Computed values

At the HSE level, Nb6Cr7 [R-3m] (remark: doubtful: it includes the strain energy of another functional's geometry) shows an energy of formation of 0.61 eV per atom.
At the HSE level, a neutral V vacancy in LaV2Si2C [P4/mmm] (24-atom cell) (remark: doubtful: the cells may be in different spin or electronic states, so their differences needn't come from the stated change) shows a density of states within about 0.4 eV of the Fermi level of 0.281 states/eV per atom.
At the r²SCAN+rVV10+SOC level, K2LiGaAs2(110) [Cmce] (9.6 Å thin film) shows a computed band gap of 1.30 eV.
At the GGA-PBEsol level, the (111) surface of Sr2Ca6Ir [Fm-3m] (13.0 Å film) shows a work function of 2.75 eV.